Computed values

When ScAg (Pm-3m) is measured, a = 3.412 Å (CsCl type, 298 K). Within DFT (PBEsol), B2 ScAg is found to have a lattice constant a of 3.383 Å.

Within r2SCAN meta-GGA, zinc blende GaN with La on 33.3% of the cation sites (stress-free, one quasi-random Ga32La16N48 cell) (remark: not checked against measurements) is found to have a lattice constant a of 4.839 Å.

Ca+Ge co-substituted rocksalt AlN (cation-site fractions: 8.33% Ca, 8.33% Ge) (stress-free, one quasi-random Al40Ca4Ge4N48 cell) was studied in DFT (PBEsol) (remark: not checked against measurements), where its lattice constant a equals 4.133 Å.

Within r2SCAN+rVV10, layered hexagonal GaN doped with 8.33 cat% Lu, held flat (clamped to the wurtzite phase's (0001) plane at +1% biaxial strain, one quasi-random Ga44Lu4N48 cell) (remark: not checked against measurements) is found to have a lattice constant a of 3.253 Å and a lattice constant c of 4.953 Å.

La-substituted Al₀.₇₅Sc₀.₂₅N in the zinc blende structure, with a La cation site fraction of 4.17% (stress-free, one quasi-random Al34Sc12La2N48 cell) was studied in DFT-LDA (remark: not checked against measurements), where its lattice constant a equals 4.504 Å.

polar orthorhombic (Pca21) Hf0.5Zr0.5O2 with Al on 12.5% of the cation sites and F on 6.25% of the anion sites (stress-free, one quasi-random Hf14Zr14Al4O60F4 cell) was studied in r2SCAN meta-GGA (remark: not checked against measurements; a more distorted form of the stress-free polar phase is lower), where its lattice constant a equals 5.295 Å, its lattice constant b equals 4.999 Å and its lattice constant c equals 5.070 Å.

perovskite SrHfO3 ((110) film at 0% biaxial strain, space group P-1, pseudocubic axes a ≤ b) was studied in DFT (PBEsol) (remark: not checked against measurements), where its lattice constant a equals 4.066 Å, its lattice constant b equals 4.076 Å, its lattice constant c equals 4.071 Å, its volume per formula unit equals 67.47 Å³, its mean bond angle at the anions that join octahedra equals 156.5 degrees and its largest deviation of a cell angle from 90° equals 0.2 degrees.

Within DFT (PBEsol), Ca/Si co-substituted wurtzite AlN with cation-site fractions of 16.7% Ca and 16.7% Si ((0001) film at +3% biaxial strain, one quasi-random Al32Ca8Si8N48 cell) (remark: not checked against measurements) is found to have a lattice constant a of 3.283 Å and a lattice constant c of 4.964 Å.

wurtzite AlN with Ca on 16.7% of the cation sites and Zr on 16.7% of the cation sites ((0001) film at +2% biaxial strain, one quasi-random Al32Ca8Zr8N48 cell) was studied in r2SCAN meta-GGA (remark: not checked against measurements), where its lattice constant a equals 3.376 Å and its lattice constant c equals 5.052 Å.

Be-substituted rocksalt MgO (2 Be_Mg per 16-f.u. cell) (one quasi-random cell, (111) film at -2% biaxial strain, space group P1, pseudocubic axes a ≤ b ≤ c) was studied in r2SCAN+rVV10 (remark: not checked against measurements), where its lattice constant a equals 4.118 Å, its lattice constant b equals 4.118 Å, its lattice constant c equals 4.124 Å, its volume per formula unit equals 17.48 Å³ and its largest deviation of a cell angle from 90° equals 1.0 degrees.

Within r2SCAN meta-GGA, layered hexagonal GaN doped with 16.7 cat% In, held flat (stress-free, one quasi-random Ga40In8N48 cell) (remark: not checked against measurements) is found to have a lattice constant a of 3.368 Å and a lattice constant c of 4.828 Å.

Within DFT (PBEsol), the rutile polymorph of TiO₂ ((101) film at 0% biaxial strain, space group I212121, the ideal rutile cell's axes) (remark: not checked against measurements; its symmetry isn't settled) is found to have a lattice constant a of 4.593 Å, a lattice constant b of 4.593 Å, a lattice constant c of 2.939 Å and a volume per formula unit of 31.00 Å³.

Within DFT (PBEsol), rutile-type TiO₂ with 1 Ge substituted for Ti per 8 formula units ((110) film at 0% biaxial strain, space group C2/m, the ideal rutile cell's axes a ≤ b) (remark: not checked against measurements; for one orientation of the dopants) is found to have a lattice constant a of 4.576 Å, a lattice constant b of 4.576 Å, a lattice constant c of 2.936 Å, a volume per formula unit of 30.74 Å³ and a largest deviation of a cell angle from 90° of 0.3 degrees.

Within r2SCAN+rVV10, ferroelectric Pca21-phase HfO₂ with uncompensated V_O (6.25% of O sites) (stress-free, Hf32O60 cell) (remark: not checked against measurements) is found to have a lattice constant a of 5.234 Å, a lattice constant b of 5.011 Å and a lattice constant c of 5.002 Å.

TaN (tantalum(III) nitride) (P6̄m2, no. 187) (WC-type structure, under a constant hydrostatic tension of 2 GPa) was studied in r2SCAN meta-GGA, where its lattice constant a equals 2.942 Å and its lattice constant c equals 2.889 Å.

In the lab, SrPd2Sb2 (P4/nmm) shows a = 4.653, c = 10.629 Å (CaBe2Ge2 type, polycrystal, 298 K, 1.4 K superconducting phase (LSP), powder XRD). Within r2SCAN meta-GGA, SrPd₂Sb₂ (P4/nmm, no. 129) is found to have a lattice constant a of 4.679 Å and a lattice constant c of 10.720 Å.

Within DFT-LDA, Mg/Hf co-substituted wurtzite AlN with cation-site fractions of 16.7% Mg and 16.7% Hf ((0001) film at +3% biaxial strain, one quasi-random Al32Mg8Hf8N48 cell) (remark: not checked against measurements) is found to have a lattice constant a of 3.315 Å and a lattice constant c of 4.768 Å.

a (111) superlattice of perovskite SrTiO3 and LaAlO3 (1 and 1 cation planes in turn, stress-free, space group I-4, pseudocubic axes a ≤ b ≤ c) was studied in DFT-LDA (remark: not checked against measurements), where its lattice constant a equals 3.786 Å, its lattice constant b equals 3.786 Å, its lattice constant c equals 3.821 Å, its volume per formula unit equals 54.78 Å³ and its mean bond angle at the anions that join octahedra equals 170.3 degrees.

Within r2SCAN+rVV10, Zr-doped polar orthorhombic HfO₂ (Pca2₁) with Zr on 25% of cation sites (stress-free, one quasi-random Hf24Zr8O64 cell) is found to have a lattice constant a of 5.241 Å, a lattice constant b of 5.029 Å and a lattice constant c of 5.053 Å.

L12 Mg₃In was studied in RPBE, where its lattice constant a equals 4.5558 Å.

Within r2SCAN+rVV10, wurtzite Al0.67Sc0.33N with Y on 12.5% of the cation sites (stress-free, one quasi-random Al26Sc16Y6N48 cell) (remark: not checked against measurements) is found to have a lattice constant a of 3.368 Å and a lattice constant c of 5.000 Å.

Within DFT-LDA, wurtzite Al₀.₇₅Sc₀.₂₅N doped with 16.7% La on the cation sites ((0001) film at -3% biaxial strain, one quasi-random Al28Sc12La8N48 cell) (remark: not checked against measurements) is found to have a lattice constant a of 3.240 Å and a lattice constant c of 5.303 Å.

wurtzite AlN with 12.5% Mg on the cation sublattice compensated by V_N on 4.17% of N sites (stress-free, one quasi-random Al42Mg6N46 cell) was studied in DFT (PBEsol) (remark: not checked against measurements), where its lattice constant a equals 3.156 Å and its lattice constant c equals 5.012 Å.

Experimentally, AuCd (Pm-3m) has a = 3.34 Å (CsCl type). B2 AuCd (Pm-3m) was studied in DFT (PBEsol) (remark: the lattice has imaginary phonons at 295 K in one or more functionals), where its lattice constant a equals 3.3176 Å.

wurtzite GaN doped with 25% Fe on the cation sites (stress-free, one quasi-random Ga36Fe12N48 cell) was studied in DFT-LDA (remark: not checked against measurements; an electronic state is unsure), where its lattice constant a equals 3.144 Å and its lattice constant c equals 5.128 Å.

Within DFT (PBEsol), Y-doped wurtzite Zn₀.₆₇Mg₀.₃₃O with Y on 12.5% of cation sites and charge-compensating vacancies on 6.25% of cation sites (stress-free, one quasi-random Zn23Mg16Y6O48 cell) (remark: not checked against measurements) is found to have a lattice constant a of 3.344 Å and a lattice constant c of 5.008 Å.

Hf₀.₅Zr₀.₅O₂:Fe (Pca2₁, 12.5% cation-site substitution, 3.12% of O sites vacant for charge balance) (stress-free, one quasi-random Hf14Zr14Fe4O62 cell) was studied in r2SCAN+rVV10 (remark: not checked against measurements), where its lattice constant a equals 5.244 Å, its lattice constant b equals 5.020 Å and its lattice constant c equals 5.062 Å.

Ce-doped polar orthorhombic Hf₀.₅Zr₀.₅O₂ (Pca2₁) with Ce on 3.12% of cation sites (stress-free, one quasi-random Zr16Hf15CeO64 cell) was studied in DFT (PBEsol), where its lattice constant a equals 5.252 Å, its lattice constant b equals 5.049 Å and its lattice constant c equals 5.071 Å.

layered hexagonal Al₀.₆₇Sc₀.₃₃N doped with 4.17 cat% B, held flat (stress-free, one quasi-random Al30Sc16B2N48 cell) was studied in DFT-LDA (remark: not checked against measurements), where its lattice constant a equals 3.379 Å and its lattice constant c equals 4.278 Å.

Zn+Ta co-substituted rocksalt GaN (cation-site fractions: 16.7% Zn, 8.33% Ta) (stress-free, one quasi-random Ga36Zn8Ta4N48 cell) was studied in r2SCAN+rVV10 (remark: not checked against measurements), where its lattice constant a equals 4.260 Å.

Within DFT (PBEsol), Ga-substituted Al₀.₇₅Sc₀.₂₅N in the zinc blende structure, with a Ga cation site fraction of 50% (stress-free, one quasi-random Ga24Sc12Al12N48 cell) is found to have a lattice constant a of 4.555 Å.

Within r2SCAN+rVV10, polar orthorhombic (Pca21) ZrO2 with Lu on 6.25% of the cation sites and compensating vacancies on 1.56% of the O sites ((001) film at 0% biaxial strain, one quasi-random Zr30Lu2O63 cell) (remark: not checked against measurements) is found to have a lattice constant a of 5.274 Å, a lattice constant b of 5.071 Å and a lattice constant c of 5.106 Å.